Simulation summary

[r²SCAN+rVV10] Ti3C [Immm]: cell volume per atom = 14.5 Å³/atom
[DFT (r2SCAN)] In2Ga2As3Sb [P3m1], at 0.5 GPa: cell volume per atom = 27.0 Å³/atom
[DFT (r2SCAN)] FrCs3CuBr3 [Amm2]: cell volume per atom = 49.9 Å³/atom
[DFT (r2SCAN)] SiSO [I212121]: cell volume per atom = 18.5 Å³/atom
[DFT (r2SCAN)] La3CoAl3Si2 [P-62m]: cell volume per atom = 21.7 Å³/atom
[PET-MAD-S 1.6 (machine-learned potential)] ordered AlAs0.2Sb0.8 [Imm2], at a pressure of 0.5 GPa: cell volume per atom = 27.9 Å³/atom
[HISS] TiSi [P63/mmc]: cell volume per atom = 14.5 Å³/atom
[SCAN] zinc-blende MgSe: cell volume per atom = 26.0 Å³/atom